## monoclinic Mo2Ge3 (C2/m)
HSE06 results
calculated band gap: 0.00 eV

## Ag15InSn4 (P4/mmm), neutral In interstitial, 40-atom cell
PBEsol results
density of states within about 0.4 eV of the Fermi level: 0.311 states/eV per atom

## tetragonal AgCu9 (P4/m)
SevenNet-l3i5 (machine-learned potential) results
bulk modulus: 139 GPa

## Ge5S2Se2Te (Cm), (010) surface, 5.9 Å film
PBEsol results
mean distance to the nearest neighbour: 2.446 Å
distance between the film's outermost nuclei: 4.198 Å
shortest distance between two atoms: 2.208 Å

## trigonal Pu2TaRh9 (P-3m1)
r2SCAN+D3(BJ)-ATM results
formation energy: -0.20 eV per atom

## Ca2Ru2BC (P4mm)
WC results
density of states within about 0.4 eV of the Fermi level: 0.659 states/eV per atom

## monoclinic TaTi2W4Cr (C2/m)
HSE06 results
calculated band gap: 0.00 eV

## orthorhombic Rh2Ge (100) surface (Pnma), 10.8 Å film
HSE06 results
work function: 4.57 eV

## monoclinic MgZrNb2O8 (C2), neutral Mg on the Nb site (Mg_Nb) (site 1 of 2), 24-atom cell
DD-r2SCANH results
remark: doubtful
calculated widest gap near the Fermi level: 2.173 eV

## tetragonal ordered NaGa0.5Al0.5O2 (I-4)
CAM-B3LYP results
volume: 12.6 Å³ per atom

## tetragonal cadmium indate (I4_1/amd), Ag dopant on a Cd site (Ag_Cd), 1 in 4
PBEsol results
net spin moment of the cell: 1 μB
largest spin moment on one atom: 0.353 μB

## monoclinic Fe3PtPd3Ni5 (Pm), neutral Fe on the Pd site (Fe_Pd) (next to 4 Fe, 3 Ni, 3 Pd and 2 Pt), 24-atom cell
PBEsol results
density of states within about 0.4 eV of the Fermi level: 0.880 states/eV per atom
spin polarisation near the Fermi level: -56.62 %
net spin moment of the cell: 29.57 μB
largest spin moment on one atom: 3.030 μB